At the GGA-PBEsol level, Zn_6 supported on hydroxylated α-Al<sub>2</sub>O<sub>3</sub> (0001) with 15.3 bridging OH/nm² (lowest form found, unreacted with the surface) (remark: the same calculation in r2SCAN+rVV10 missed its lab check) shows an energy gain per atom on clustering of isolated adatoms (positive if clustering is favourable) of 0.41 eV, an adatom detachment energy (one atom, final state an isolated adatom) of 0.50 eV, a formation energy per metal atom (reference: bulk metal) of 1.04 eV, an average energy per atom needed to remove all atoms of the cluster from the surface to vacuum as free atoms of 0.55 eV, a fragmentation energy, N → 4 + 2 atoms, both fragments adsorbed of 0.79 eV and a fragmentation energy, N → 3 + 3 atoms, both fragments adsorbed of 1.24 eV.
At the r2SCAN+rVV10 level, a supported Rh3 cluster on SiO<sub>2</sub>(101) in the α-cristobalite phase (NH<sub>2</sub> density 4.9 nm⁻²) (lowest form found, unreacted with the surface) (remark: this method missed its lab check; rests on an intact structure that is metastable against reacting with the surface; the surface is metastable, as it has a lower form) shows an energy gain per atom on clustering of isolated adatoms (positive if clustering is favourable) of 0.52 eV, a formation energy per metal atom (reference: bulk metal) of 3.04 eV and an average energy per atom needed to remove all atoms of the cluster from the surface to vacuum as free atoms of 2.75 eV.
At the r2SCAN+rVV10 level, Ta_3 cluster on monolayer MoTe<sub>2</sub> (lowest form found, unreacted with the surface) (remark: this method missed its lab check; rests on an intact structure that is metastable against reacting with the surface; the program warned about an electronic state) shows an energy gain per atom on clustering of isolated adatoms (positive if clustering is favourable) of 2.03 eV, an adatom detachment energy (one atom, final state an isolated adatom) of 3.92 eV, a formation energy per metal atom (reference: bulk metal) of 3.83 eV and an average energy per atom needed to remove all atoms of the cluster from the surface to vacuum as free atoms of 4.47 eV.
At the r2SCAN+rVV10 level, Fe_6/CH<sub>3</sub>–Si(111) (one CH<sub>3</sub> on each top-layer Si atom) (lowest form found, unreacted with the surface) (remark: this method missed its lab check; may include a change of the surface itself; an atom lies within the surface; the lowest form lies wholly beneath the top layer; rests on an intact structure that is metastable against reacting with the surface; its magnetic state differs between methods) shows an energy gain per atom on clustering of isolated adatoms (positive if clustering is favourable) of 0.33 eV, an adatom detachment energy (one atom, final state an isolated adatom) of 0.87 eV, a formation energy per metal atom (reference: bulk metal) of 1.34 eV, an average energy per atom needed to remove all atoms of the cluster from the surface to vacuum as free atoms of 3.54 eV, a fragmentation energy, N → 4 + 2 atoms, both fragments adsorbed of 1.01 eV and a fragmentation energy, N → 3 + 3 atoms, both fragments adsorbed of 1.08 eV.
At the rev-vdW-DF2 level, Re3 cluster adsorbed on clean InP(110) (lowest form found, including any reaction with the surface) (remark: the same calculation in r2SCAN+rVV10 missed its lab check; may include a change of the surface itself; an atom lies within the surface; it reacts with the surface, and a lower structure may well be missing) shows an energy gain per atom on clustering of isolated adatoms (positive if clustering is favourable) of 1.25 eV, a formation energy per metal atom (reference: bulk metal) of 1.76 eV and an average energy per atom needed to remove all atoms of the cluster from the surface to vacuum as free atoms of 6.32 eV.
According to GGA-PBEsol, Sb2 cluster adsorbed on clean GaAs(110) (lowest form found, unreacted with the surface) (remark: the same calculation in r2SCAN+rVV10 missed its lab check) has an energy gain per atom on clustering of isolated adatoms (positive if clustering is favourable) of 0.43 eV, an adatom detachment energy (one atom, final state an isolated adatom) of 0.87 eV and an average energy per atom needed to remove all atoms of the cluster from the surface to vacuum as free atoms of 2.66 eV.
At the rev-vdW-DF2 level, a 5-atom tungsten cluster on the bare (110) surface of rutile TiO<sub>2</sub> (lowest form found, unreacted with the surface) (remark: the same calculation in r2SCAN+rVV10 missed its lab check; rests on an intact structure that is metastable against reacting with the surface; depends on the slab's thickness) shows an energy gain per atom on clustering of isolated adatoms (positive if clustering is favourable) of 1.95 eV, an adatom detachment energy (one atom, final state an isolated adatom) of 3.40 eV and a fragmentation energy, N → 3 + 2 atoms, both fragments adsorbed of 4.42 eV.
According to GGA-PBEsol, Ni6 cluster adsorbed on clean RuO<sub>2</sub>(110) (lowest form found, unreacted with the surface) (remark: the same calculation in r2SCAN+rVV10 missed its lab check; includes a change of the slab's own moment; rests on an intact structure that is metastable against reacting with the surface; the slab's magnetism may be an artefact) has an energy gain per atom on clustering of isolated adatoms (positive if clustering is favourable) of 0.71 eV and an adatom detachment energy (one atom, final state an isolated adatom) of 0.37 eV.
At the r2SCAN+rVV10 level, an adsorbed Mn 2-mer on O-modified W(110) (2×1 adlayer, θ = 1/2, threefold-coordinated sites) (lowest form found, including any reaction with the surface) (remark: this method missed its lab check; it reacts with the surface, and a lower structure may well be missing) shows an energy gain per atom on clustering of isolated adatoms (positive if clustering is favourable) of 0.18 eV and an average energy per atom needed to remove all atoms of the cluster from the surface to vacuum as free atoms of 2.90 eV.
According to HSE06+D3(BJ)//r2SCAN+rVV10, Ir_4 cluster on the clean m-ZrO<sub>2</sub>(-111) surface (lowest form found, unreacted with the surface) (remark: the same calculation in r2SCAN+rVV10 missed its lab check; rests on an intact structure that is metastable against reacting with the surface) has an energy gain per atom on clustering of isolated adatoms (positive if clustering is favourable) of 1.74 eV and a fragmentation energy, N → 2 + 2 atoms, both fragments adsorbed of 2.85 eV.
According to r2SCAN+rVV10, Au_3 cluster on β-Si<sub>3</sub>N<sub>4</sub>(10-10) with 4.5 NH<sub>2</sub> and 4.5 NH groups per nm² (lowest form found, unreacted with the surface) (remark: this method missed its lab check; may include a change of the surface itself) has an energy gain per atom on clustering of isolated adatoms (positive if clustering is favourable) of 1.14 eV, an adatom detachment energy (one atom, final state an isolated adatom) of 0.80 eV, a formation energy per metal atom (reference: bulk metal) of 1.30 eV and an average energy per atom needed to remove all atoms of the cluster from the surface to vacuum as free atoms of 2.51 eV.
At the r2SCAN+rVV10 level, Al_5/1T-HfS<sub>2</sub> (monolayer) (lowest form found, unreacted with the surface) (remark: this method missed its lab check) shows an energy gain per atom on clustering of isolated adatoms (positive if clustering is favourable) of 0.08 eV, an adatom detachment energy (one atom, final state an isolated adatom) of 0.02 eV, a formation energy per metal atom (reference: bulk metal) of 1.28 eV, an average energy per atom needed to remove all atoms of the cluster from the surface to vacuum as free atoms of 2.46 eV and a fragmentation energy, N → 3 + 2 atoms, both fragments adsorbed of 0.44 eV.
According to r2SCAN+rVV10, a 4-atom Mg cluster on TiN(111), with a full layer of F in the places of the next N (lowest form found, unreacted with the surface) (remark: this method missed its lab check; an idealized termination) has an energy gain per atom on clustering of isolated adatoms (positive if clustering is favourable) of 0.54 eV, an adatom detachment energy (one atom, final state an isolated adatom) of 0.67 eV, a formation energy per metal atom (reference: bulk metal) of 1.15 eV, an average energy per atom needed to remove all atoms of the cluster from the surface to vacuum as free atoms of 0.67 eV and a fragmentation energy, N → 2 + 2 atoms, both fragments adsorbed of 0.90 eV.
At the GGA-PBEsol level, a supported Re5 cluster on the bare (10-10) facet of ZnO in the wurtzite (B4) structure (lowest form found, unreacted with the surface) (remark: the same calculation in r2SCAN+rVV10 missed its lab check; rests on an intact structure that is metastable against reacting with the surface) shows an energy gain per atom on clustering of isolated adatoms (positive if clustering is favourable) of 3.82 eV, an adatom detachment energy (one atom, final state an isolated adatom) of 4.77 eV, a formation energy per metal atom (reference: bulk metal) of 2.91 eV and an average energy per atom needed to remove all atoms of the cluster from the surface to vacuum as free atoms of 5.88 eV.